DFT results

Experiment gives unstrained Fe (Im-3m) an ordered moment of 2.18 μB (for Fe, spin moment, 3d plus 4s, neutron diffraction). According to GGA-PBEsol, bcc Fe (space group #229) (+1.5% (001) biaxial strain) has a density of states within about 0.2 eV of the Fermi level of 0.976 states/eV per atom, a mean Fermi velocity of 3.890 10⁵ m/s, a spin polarisation near the Fermi level of 46.57 % and a largest spin moment on one atom of 2.226 μB. According to PET-MAD-S 1.6 (machine-learned potential), C3Si (space group P3m1) (+1.2% shear strain between [0001] and [1-100]) has an energy relative to the unstrained cell of 0.896 meV/atom and a shear stress of 2.842 GPa.